Crystal; Case; Theory; Remark; Result
wurtzite-type AlN with lutetium substituted on 16.7% of the cation sites; (0001) thin film under +3% biaxial strain, one quasirandom Al40Lu8N48 supercell, monodomain state; PBEsol; the same calculation in r2SCAN+rVV10 missed its lab check; effective piezoelectric coefficient d33,f of a clamped film along the film normal 13.63 pm/V
Mg-doped polar orthorhombic HfO2 (Pca2₁) with Mg on 9.38% of cation sites and charge-compensating vacancies on 4.69% of O sites; unstressed, one Hf29Mg3O61 special quasi-random structure, single-domain, long axis labelled 1, positive 3 along the polarization relative to the fluorite parent phase; PBEsol; "not checked against measurements; functionals disagree widely"; clamped-film piezoelectric coefficient d33,f along c -2.30 pm/V
Al- and Ta-codoped o-HfO2 (Pca2₁), Al at 6.25% and Ta at 6.25% of the cation sublattice; Hf28Al2Ta2O64 SQS (one configuration), (001) film, in-plane strain 0% biaxial, single domain, long axis labelled 1, polarization axis labelled 3 with its sense taken from the fluorite parent; r2SCAN; not checked against measurements; effective piezoelectric coefficient d33,f of a clamped film along the film normal -3.84 pm/V
HfO2:Si (Pca2₁, Si on 6.25% of cation sites); Hf30Si2O64 SQS (one configuration), (111) film, in-plane strain 0% biaxial, single domain, long axis labelled 1, polarization axis labelled 3 with its sense taken from the fluorite parent; r²SCAN+rVV10; not checked against measurements; effective piezoelectric coefficient d33,f of a clamped film along the film normal -2.74 pm/V